Calculations on an O atom (bonded to 2 In and 1 Ga; 2.57 Å from the defect) at interstitial H (charge -1; as H on metal; nearest metals Ga at 1.8 Å, In at 1.9 Å, Ga at 2.7 Å, Zn at 3.0 Å and In at 3.1 Å) in amorphous InGaZnO4 with r2SCAN (remark: not checked against measurements; a learned potential made the glass; usually not the lowest form at this charge; without the cell's charged background, about 0.2 eV higher per unit of positive charge; with the core hole its sign may differ) yield an initial-state O 1s core-level shift (CLS) from the mean O binding energy in the defect-free film of -0.06 eV and a defect-induced initial-state shift in the O 1s binding energy of the same atom of -0.17 eV.

With PBE0-D3(BJ)//ωB97X-D3(BJ), we obtain for Br atom loss from gaseous PBr2 to form PBr (remark: not checked against measurements) a bond dissociation energy D_0 of 2.75 eV.

Calculations on an O atom (bonded to 3 Al at 1.76 to 2.03 Å; 2.7 Å from the defect's centre; 5.3 Å into the amorphous Al2O3 from the electrode's outer plane) at interstitial O (3.5 Å into the amorphous Al2O3 from the electrode's outer plane) in a stack of Mo(110)–amorphous Al2O3–Mo(110) junction with O added at an areal density of 6.2 nm⁻² with r²SCAN ΔSCF (remark: atoms' shifts narrowly missed their lab check; one small model of the interface; the stack has a lower, rebuilt form; includes a wider rearrangement of the stack; the shift's zero is unsure by a few tenths of an eV) yield an O 1s core-level shift relative to the mean binding energy 3 to 5.5 Å from the metal in defect-free amorphous Al2O3 of -0.32 eV.

Calculations on a reorganized form of the bare monoclinic HfO2 (001) facet after HCl adsorption to a coverage of 8.5 nm⁻² (1.05 nm² cell) with rev-vdW-DF2//r²SCAN+rVV10 (remark: a rebuilt layer, which a real surface needn't reach) yield a vacuum-level shift ΔE_vac from the unmodified surface, with the slab-interior potential as reference of 1.00 eV.

With ωB97M-V//ωB97X-D3(BJ), we obtain for the gas-phase reaction Si(OCH3)3(CH2CH2CH3) + Si(NH2)4 → Si(NH2)3(NHSi(OCH3)2(CH2CH2CH3)) + CH3OH (second reactant: a molecular model of an amino group; surface modeled: silicon nitride) an Eckart-barrier tunneling enhancement factor at the highest saddle point at 100 °C of 2.5, an Eckart-barrier tunneling enhancement factor at the highest saddle point at 200 °C of 1.7, an Eckart-barrier tunneling enhancement factor at the highest saddle point at 300 °C of 1.4 and an Eckart-barrier tunneling enhancement factor at the highest saddle point at 400 °C of 1.3.

With RPBE//r²SCAN+rVV10, we obtain for the reaction O(surface) + Br2(g) → 2 Br(surface) + 1/2 O2(g) on initially bare anatase TiO2(101), after replacing 5.2 O per nm² by 2 Br each (1.16 nm² cell) (remark: not checked against measurements; a rebuilt layer, which a real surface needn't reach) a coverage-averaged reaction energy, 0 → this coverage of 1.31 eV.

With r²SCAN + Boltzmann transport with a constant mean free path, we obtain for CaPtAl (Pnma) (r2SCAN structure, axes b < a < c) (remark: this method missed its lab check; the mean Hall coefficient's sign depends on the scattering that is assumed; the bands' parts of the mean Hall coefficient nearly cancel, so unequal scattering could change even its sign; so anisotropic that a polycrystal's value can lie far from the mean) an ordinary low-field Hall coefficient RH for B ∥ a at 295 K (negative for electrons) of 0.628 ×10⁻¹⁰ m³/C, a weak-field ordinary Hall coefficient at 295 K with the magnetic field along the b axis of -4.12 ×10⁻¹⁰ m³/C, a RH (ordinary, B → 0, B ∥ c, T = 295 K, negative if electron-like) of 1.95 ×10⁻¹⁰ m³/C and an ordinary ⟨RH⟩ (295 K, B → 0, orientation average) of -0.513 ×10⁻¹⁰ m³/C.

With r²SCAN on r²SCAN+rVV10 geometries, we obtain for a Si atom (in CH3Cl2Si; bonded to C and 2 Cl, and to Cu of the surface) of reacted SiMeCl3 (split into CH3Cl2Si (on Cu) and Cl (on Cu)) on clean Cu(111) surface (coverage 1.14 per nm²) (remark: other products may be lower) a ground-state QTAIM charge of Si of 2.03 e, a Bader charge on core-ionised Si, counting the hole's positive charge of 1.26 e and a change in adsorbate Bader electron population from the ground state to the core-hole state (overestimates electron transfer) of 0.96.

With ωB97M-V//ωB97X-D3(BJ), we obtain for the gas-phase reaction Al(CH3)2Cl + H2O2 → Al(CH3)2(OOH) + HCl a heat of reaction ΔH at 298 K of 16.8 kJ mol⁻¹, a ΔG_rxn (100 °C, 1 bar) of 25.9 kJ mol⁻¹, a ΔG_rxn (200 °C, 1 bar) of 28.1 kJ mol⁻¹, a ΔG_rxn (300 °C, 1 bar) of 30.0 kJ mol⁻¹ and a ΔG_rxn (400 °C, 1 bar) of 31.8 kJ mol⁻¹.

With transition-state theory on ωB97M-V//r²SCAN+rVV10, we obtain for the reaction N-H* + SiH(NMe2)3 → N-SiH(NMe2)2* + HNMe2 (first ligand exchange) on AlN(10-10) fully covered by NH2 on the top Al sites and H on the top N sites, one per site (0.93 nm² cell) (remark: r2SCAN+rVV10 missed its lab check on barriers; other bonds change too) a log10(k/s⁻¹) from the adsorbed state at 100 °C of -6.9, a log10(k/s⁻¹) from the adsorbed state at 200 °C of -2.9, a log10(k/s⁻¹) from the adsorbed state at 300 °C of -0.3 and a log10(k/s⁻¹) from the adsorbed state at 400 °C of 1.6.

With RPBE on r²SCAN geometries, we obtain for a recoiling Si atom in ordered Si0.5Ge0.5 (F-43m) (bonded to 4 Ge, 144-atom cell at 0 K, kicked along [-1 -0.72 0.65], 11° from pointing at a bonded neighbour, on a line that passes 0.5 Å from the Ge atom 2.4 Å ahead, one trajectory after a recoil of 20.6 eV) (remark: not checked against measurements) a trajectory's peak potential energy above that of the defect-free crystal of 14.80 eV.

With r²SCAN+rVV10//rev-vdW-DF2, we obtain for CH2N* dissociation to CH2* + N* at the (111) surface of molybdenum (remark: not checked against measurements) a reaction energy at infinite separation of the adsorbed species of -0.54 eV.

With transition-state theory on r²SCAN+rVV10, we obtain for the reaction Si-N + HF → Si-F + H-N of one molecule with one Si-N bond in amorphous-phase Si2N2O (at one 1.75 Å bond picked as typical, with the attacked Si bonded to 4 N, and the leaving N to 3 Si at angles of 109° and 121° to the bond) (remark: not checked against measurements; a learned potential made the glass; the attacked bond doesn't fully break; no tunnelling or back reaction) a log₁₀ A (pre-exponential factor A in s⁻¹, with zero-point correction, 900 °C) of 12.8.

Calculations on the reaction ReO3Cl(g) + e⁻ → ReO2Cl⁺(g) + O⁻(g) + e⁻ with ωB97M-V//ωB97X-D3(BJ) (remark: not checked against measurements) yield a thermodynamic energy threshold E_thr at 0 K of 14.13 eV.

Calculations on the gas-phase dissociative ionization e⁻ + SnCl2 → SnCl⁺ + Cl + 2 e⁻ with ωB97M-V//ωB97X-D3(BJ) (remark: not checked against measurements) yield a thermodynamic energy threshold E_thr at 0 K of 11.07 eV.

Calculations on the gas-phase reaction SiH3(OH) → SiH2 + H2O with ωB97M(2)//PBE0-D3(BJ) (remark: not checked against measurements) yield a ΔH‡_298K for a single step of 334.7 kJ mol⁻¹.

Calculations on an In atom (bonded to 5 O; 3.31 Å from the defect) at interstitial H (charge +1; as a hydroxyl; nearest metals Zn at 2.5 Å, Zn at 2.5 Å, In at 2.7 Å, In at 2.9 Å and Zn at 3.1 Å) in amorphous In-Zn oxide (In:Zn = 1:2) with HSE06 on r²SCAN geometries (remark: such values missed their lab check, which had only other elements; a learned potential made the glass; includes a lasting rearrangement of the glass) yield a C_Q(¹¹⁵In) of -211 MHz.

Calculations on W3 adsorbed on clean wurtzite ZnO(10-10) (lowest form found, unreacted with the surface) with r²SCAN+rVV10 (remark: this method missed its lab check; rests on an intact structure that is metastable against reacting with the surface) yield an Eb/n relative to isolated adatoms (positive = attractive) of 2.11 eV, a detachment energy of one atom to an isolated adatom of 3.01 eV, a formation energy per atom relative to the bulk metal of 3.51 eV and a mean adsorption energy per atom relative to free atoms (positive = exothermic) of 4.85 eV.

With r²SCAN + Boltzmann transport with a constant relaxation time, we obtain for full-Heusler YPd2Sn (r2SCAN structure) (remark: this method missed its lab check on Hall coefficients for a constant mean free path; the lattice has imaginary phonons at 295 K in one or more functionals) a low-field ordinary Hall constant at 295 K (positive if hole-like) of 4.01 ×10⁻¹⁰ m³/C.

With rev-vdW-DF2, we obtain for RuCl(CO) adsorbed on the Ru (0001) facet a shortest bond from adsorbate Ru to surface Ru of 2.40 Å, a closest C(ads)–Ru(surf) contact of 2.03 Å, a closest Cl(ads)–Ru(surf) contact of 2.48 Å, a d_Ru–C of the adsorbed species of 2.01 Å, a d_C–O of the adsorbed species of 1.19 Å and a d_Ru–Cl of the adsorbed species of 2.37 Å.

Calculations on the reaction O-MoCl4* + Si2H6 → O-MoHCl3* + SiH2(SiH3)Cl (ligand swap with a co-reactant; following O-H* + MoCl5 → O-MoCl4* + HCl; the grafted Mo is bonded to one O of the surface) on α-cristobalite SiO2(101) with 4.9 Q3 silanols (single Si-OH) per nm² (1.63 nm² cell) with r²SCAN+rVV10 yield a difference in zero-point energy between the transition state and the adsorbed state of 0.02 eV, a difference in zero-point energy between the transition state and the separated reactants of 0.05 eV, a change in the pre-reaction adsorption energy on including ZPE of 0.03 eV and a ΔZPE of reaction (separated reactants → separated products) of 0.02 eV.

With ωB97X-D3(BJ), we obtain for the transition state of the gas-phase reaction MoO2Br2 + Si(NH2)(OSiH3)3 → MoO2(NHSi(OSiH3)3)Br + HBr (singlet path; second reactant: a molecular model of an amino group on oxide; surface modeled: silicon oxynitride) (remark: another of the model's groups binds in the highest saddle, which may lie too low) a forming H–Br bond length of 1.52 Å and a H–Br Mayer bond order (forming bond) of 0.77.

Calculations on InGaZnO4 (R3m) with Ta on 6.25% of the Ga sites (7.7×10²⁰ cm⁻³) (crystal with Ga and Zn in separate layers, periodic array of neutral dopants, at the undoped r2SCAN lattice, no spin-orbit coupling) with r2SCAN (remark: not checked against measurements) yield a ratio of doped to pristine band group velocity at the Fermi level, with supercell folding corrected for of 0.98, a Bloch spectral weight of the unfolded band at the Fermi level EF of 97 %, a Ta contribution to the band at the Fermi level of 1.6 % and a contribution of the replaced host atom to the band at the Fermi surface before doping of 1.0 %.

With LAK on r²SCAN geometries, we obtain for an In atom (bonded to 5 O at 2.08 to 2.29 Å) (the higher in coupling of 2 such) in amorphous In-Ga-Zn oxide (In:Ga:Zn = 5:1:6) (defect-free, quenched sample 1) (remark: such values missed their lab check, which had only other elements; a learned potential made the glass) a C_Q(¹¹⁵In) of 329 MHz.

With PBEsol, we obtain for ScRe2 (P63/mmc) (r2SCAN structure) a G/A (ballistic) across (0001) of 0.673 ×10¹⁵ S/m², a G/A (ballistic) across (10-10) of 0.543 ×10¹⁵ S/m², a G/A (ballistic) across (11-20) of 0.557 ×10¹⁵ S/m² and a G/A (ballistic) across (10-11) of 0.614 ×10¹⁵ S/m².

With HSE06, we obtain for a missing O atom near the interface of SiO2 with 4H-SiC(11-20) (2.0 Å into the amorphous SiO2 from interface 1, at a site bonded to 2 Si, Fermi level at the VBM of 4H-SiC, against O2 molecules) (remark: one site in one model; the carrier is trapped on other atoms nearby; not checked against measurements) a defect formation energy E_f for q = -1 of 8.76 eV.

With LAK on r²SCAN geometries, we obtain for an O atom (bonded to 3 In; to 4 In without the defect; 1.83 Å from the defect) at an O vacancy (charge +2; the missing O was bonded to 4 In; nearest metals In at 2.1 Å, In at 2.2 Å, In at 2.3 Å, In at 2.3 Å and In at 3.4 Å) in amorphous indium zinc oxide with an atomic In:Zn ratio of 5:1 (remark: such values missed their lab check; a learned potential made the glass; includes a lasting rearrangement of the glass) a ¹⁷O quadrupole coupling constant (C_Q) of 4.23 MHz.

Calculations on an isolated pair of neutral Ar and Ga atoms (lowest electronic state found, relative to the separate atoms) with scalar-relativistic MP2 (remark: not checked against measurements) yield an interaction energy ΔE_int at 0.2 Å of 10451.4 eV, an interaction energy ΔE_int at 0.4 Å of 1992.8 eV, an interaction energy ΔE_int at 0.45 Å of 1466.8 eV, an interaction energy ΔE_int at 0.5 Å of 1088.6 eV, an interaction energy ΔE_int at 0.6 Å of 586.3 eV and an interaction energy ΔE_int at 0.7 Å of 335.8 eV.

Calculations on antisite aluminum on the copper sublattice in CuAl2 (I4/mcm) with r2SCAN yield a ΔV_rel, 96-site supercell of 7.6 Å3 and a Bader charge of the Al antisite atom of 0.20 e.

Calculations on Au4Al (P213) (r2SCAN structure) with LAK yield an average carrier speed at the Fermi level of 5.93 ×10⁵ m/s.

With r²SCAN with semicore states, we obtain for amorphous indium gallium zinc oxide with an atomic ratio of In:Ga:Zn = 1:2:1 (defect-free) (remark: such values missed their lab check; a learned potential made the glass) a mean absolute ¹⁷O quadrupolar coupling constant C_Q averaged over 4 quenched samples of 4.14 MHz, a mean ¹⁷O QCC magnitude (C_Q, lowest of 4 quenched configurations) of 3.99 MHz, a mean absolute ¹⁷O quadrupolar coupling constant C_Q (maximum of 4 quenched samples) of 4.35 MHz, a scatter (1σ) of the mean size of the quadrupole coupling C_Q of ¹⁷O (over 4 quenched samples) of 0.16 MHz, a mean size of the quadrupole coupling C_Q of ⁶⁷Zn (mean over 4 quenched samples) of 24.2 MHz and a mean size of the quadrupole coupling C_Q of ⁶⁷Zn (lowest of 4 quenched samples) of 22.3 MHz.

With r²SCAN+rVV10, we obtain for one Ne atom in amorphous organosilicate dielectric (SiCOH) with a CH2 bridge fraction of 0.25 (model composition Si32C16O48H32) (remark: not checked against measurements; the glass is a bond-switching model) an overall permeation barrier along the optimal minimum-energy path (MEP) through the glass, referenced to the isolated gas species (5-cell median) of 0.17 eV, a permeation barrier height ΔE‡ + ΔZPE (highest point of the easiest path through the glass minus the free gas, median of 5 cells) of 0.19 eV, a median diffusion barrier over 5 cells (highest point on the lowest-barrier path through the glass, relative to the lowest-energy site) of 0.31 eV and a diffusion activation barrier ED with zero-point vibrational energy (deepest well to the highest point on the easiest path through the amorphous matrix, median for 5 cells) of 0.32 eV.